1. α-quartz SiO2(0001) with 9.7 geminal silanols per nm², etch step (*O)2SiF(OH) + HF(g) + NH3(g) → (*O)SiF2(OH) + *OH + NH3(g) (HF breaking the Si-O back bond, with NH3 as the proton's relay), 1.44 nm² cell: rev-vdW-DF2//r²SCAN+rVV10 (remark: not checked against measurements; a proton is already shared or passed in the adsorbed state) coadsorption energy of the two molecules before reaction (negative = bound) -1.37 eV